At the transition-state theory on r2SCAN+rVV10 (no better than guessing on published processes) level, the initial uptake of tetrakis(dimethylamido)hafnium after the inhibitor aniline (100 Pa; a layer with a one-molecule gap in each cell wherever it stays) on adsorbate-free W(110) paired with AlN(0001) bearing one NH$_2$ or NH$_3$ on each surface Al atom in a 3:1 ratio (precursor at 10 Pa) (remark: this method missed its lab check on sticking probabilities; first steps on ideal surfaces, not a film's selectivity; this approach missed its lab check on selectivity; uptake on W(110) may be too high) shows a log10 of the uptake selectivity for W(110) over AlN (ratio of rates) at 150 °C of 8.2, a log10 of the uptake selectivity for W(110) over AlN (ratio of rates) at 250 °C of 8.2 and a log10 of the uptake selectivity for W(110) over AlN (ratio of rates) at 350 °C of 8.2.

At the LDA level, AbA-BcB-CaC-AbA stacked 4-layer MoS$_2$ (sites lettered from the bottom, anions in capitals) (remark: not checked against measurements) shows a vdW gap d$_{vdW}$ between layers 1 and 2 from the bottom (atomic plane to atomic plane) of 2.890 angstrom, a vdW gap d$_{vdW}$ between layers 2 and 3 from the bottom (atomic plane to atomic plane) of 2.895 angstrom and a vdW gap d$_{vdW}$ between layers 3 and 4 from the bottom (atomic plane to atomic plane) of 2.891 angstrom.

According to r2SCAN+rVV10, the reaction H* + H* → H2(g) (recombinative desorption) at neighbouring atoms of two dimers in one row (Ge-H and Ge-H) on otherwise clean 2×1 surface of fully strained Si$_{0.5}$Ge$_{0.5}$(001) on Si, in-plane strain −2.0% (2.36 nm² cell) (remark: one random arrangement of the alloy) has a zero-point energy correction to the activation energy of -0.11 eV.

At the ωB97M-V//ωB97X-D3(BJ) level, gaseous RuH(PF3)4⁻ (anion of: hydridotetrakis(trifluorophosphine)ruthenium) shows a GS spin multiplicity of 1.

According to PBE0-D3(BJ)/SMD//B3LYP-D4 with no outer waters and a literature proton hydration energy, the deprotonation of aqueous C$_6$H$_8$NO$_6$⁻ to give C$_6$H$_7$NO$_6$²⁻ and H⁺ (ligand, in any protonation state: nitrilotriacetate) (remark: the same calculation in ωB97M-V/SMD missed its lab check; the method's mean absolute error on like measurements is 3.8 log units) has a pK_a at 25 °C of 5.1.

At the rev-vdW-DF2 level, the reaction Mo(C6H6)2* → Mo(cyclo[CCHCHCHCHCH])(C6H6)* + H* on Mo(110) precovered with 11.4 H per nm² (1.75 nm² cell) (remark: the barrier may be too high, as the path starts above the reactants' lowest state) shows a length of the breaking C-H bond in the transition state of 1.46 angstrom, a transition-state imaginary-mode wavenumber with immobile slab atoms, sign dropped of 1031 cm-1, a net Bader charge of the adsorbate at the transition state of -0.43 e and a ZPE(TS) − ZPE(reactant state) of -0.09 eV.

At the r2SCAN+rVV10//rev-vdW-DF2 level, Rh(111) with adsorbed Rh(PF$_3$)$_2$ (remark: the same calculation in rev-vdW-DF2 missed its lab check; the slab's lower magnetic state isn't used) shows a formation energy relative to Rh(s), HF(g), PH$_3$(g) and H$_2$(g) of -5.46 eV.

At the PBEsol on r2SCAN geometries level, a $\mathrm{Pt_{Ti}}$ center in titanium aluminum nitride TiAlN$_2$ [I4$_1$/amd] (an ordered alloy) (remark: not checked against measurements) shows a Pt impurity formation energy, referenced to bulk Pt and bulk Ti of 6.79 eV.

According to optB88-vdW on rev-vdW-DF2 geometries, an ordered monolayer of the thiol C11H24S (R-SH → RS* + ½ H2, R = undecyl) on bare Co(0001) (5.44 molecules per nm², 2 per cell) (remark: not checked against measurements; noisy by about 0.05 eV) has a φ (uncoated substrate) of 5.24 eV.

At the ωB97X-D3(BJ) level, the transition state for the gas-phase ligand-exchange reaction TaF$_5$ + BCl$_3$ → TaClF$_4$ + BCl$_2$F (singlet path, step 2 of 2) shows an imag. freq. (abs. value) of 105 cm-1 and a Hirshfeld charge of the first reactant fragment of 0.05 e.

At the LAK ΔSCF on r2SCAN geometries level, a Hf atom (bonded to 5 O at 2.02 to 2.13 Å and 1 N at 2.13 Å; bonded to the added N; 2.9 Å into the monoclinic HfO2(010) from the electrode's outer plane) at N on O's site (1.7 Å into the monoclinic HfO2(010) from the electrode's outer plane) in a stack of monoclinic HfO$_2$(010) sandwiched between W(110) electrodes with 5.6 additional O atoms/nm² (remark: atoms' shifts narrowly missed their lab check; one small model of the interface; the shift's zero is unsure by a few tenths of an eV; the frozen core made Hf's shifts 21% too large in test molecules) shows a Hf 4f XPS chemical shift relative to the average binding energy 3–5.5 Å from the metal electrode in defect-free monoclinic HfO$_2$(010) of -0.36 eV.

At the r2SCAN+rVV10//rev-vdW-DF2 level, decomposition of adsorbed CCCCC to adsorbed CCC and adsorbed C2 on Al/Ni-terminated NiAl(110) (remark: the same calculation in rev-vdW-DF2 missed its lab check) shows a barrier height from the adsorbed reactant to the transition state of 1.33 eV.